Calculated properties

When the ionizing collision of an electron with a free Ge(O)H₂ molecule producing Ge(O)H + H⁺ + 2e is calculated with r2SCAN-D4//ωB97X-D3(BJ) (remark: not checked against measurements), the reaction threshold energy from thermochemistry at 0 K is 16.36 eV.
When O⁻ formation from gaseous IrOI₂ by electron-induced ion-pair dissociation, leaving IrI₂⁺ is calculated with ωB97M-V//ωB97X-D3(BJ) (remark: not checked against measurements; a ground state's spin is unsure), the reaction threshold energy from thermochemistry at 0 K is 11.80 eV.
When the gas-phase ion-pair formation e⁻ + Ir(MeCp)(C4H6) → Ir(MeCp)⁻ + 1,3-C4H6⁺ + e⁻ (ligand: butadiene) is calculated with ωB97M-V//ωB97X-D3(BJ) (remark: not checked against measurements), the reaction threshold energy from thermochemistry at 0 K is 12.40 eV.
When the gas-phase dissociative ionization e⁻ + Mo(OMe)4 → Mo(OMe)3⁺ + OCH3 + 2 e⁻ is calculated with PBE0-D3(BJ)//ωB97X-D3(BJ) (remark: not checked against measurements; a ground state's spin is unsure), the reaction threshold energy from thermochemistry at 0 K is 9.52 eV.
When the Ir(O₂CH)⁺ + O₂CH + 2e⁻ channel in electron ionization of gas-phase Ir(O₂CH)₂ is calculated with B2GP-PLYP-D3(BJ)//ωB97X-D3(BJ) (remark: not checked against measurements), the reaction threshold energy from thermochemistry at 0 K is 13.28 eV.
When the gas-phase dissociative electron attachment e⁻ + MoO(acac)2 → MoO(acac)⁻ + acac (acac: acetylacetonato) is calculated with ωB97M-V//ωB97X-D3(BJ) (remark: not checked against measurements; spin-contaminated), the reaction threshold energy from thermochemistry at 0 K is 3.47 eV.
When the SbF₂⁺ + Br + 2e⁻ channel in electron ionization of gaseous SbF₂Br is calculated with ωB97M-V//ωB97X-D3(BJ) (remark: not checked against measurements), the reaction threshold energy from thermochemistry at 0 K is 11.58 eV.
When the gas-phase dissociative ionization e⁻ + WOCl4(C2H4) → WOCl4⁺ + C2H4 + 2 e⁻ is calculated with B2GP-PLYP-D3(BJ)//ωB97X-D3(BJ) (remark: not checked against measurements), the reaction threshold energy from thermochemistry at 0 K is 10.64 eV.
We ran CCSD(T)//ωB97X-D3(BJ) on the gas-phase dissociative electron attachment e⁻ + HfHCl2 → HfCl2 + H⁻ (remark: not checked against measurements; spin-contaminated) and found that its reaction threshold energy from thermochemistry at 0 K is 2.24 eV.
When the gas-phase ion-pair formation e⁻ + tBuNHNH2 → (CH3)2CNHNH2⁺ + CH3⁻ + e⁻ (parent molecule: tert-butylhydrazine) is calculated with PBE0-D3(BJ)//ωB97X-D3(BJ) (remark: not checked against measurements), the reaction threshold energy from thermochemistry at 0 K is 8.46 eV.
We ran PBE0-D3(BJ)//ωB97X-D3(BJ) on the dissociative attachment process e + GeCl₃(OAc) → Cl⁻ + GeCl₂(OAc) in the gas phase (remark: not checked against measurements) and found that its reaction threshold energy from thermochemistry at 0 K is 0.18 eV.
When the dissociative attachment process e + RhF(NH₂) → F⁻ + Rh(NH₂) in the gas phase is calculated with CCSD(T)//ωB97X-D3(BJ) (remark: not checked against measurements; a ground state's spin is unsure), the reaction threshold energy from thermochemistry at 0 K is 0.93 eV.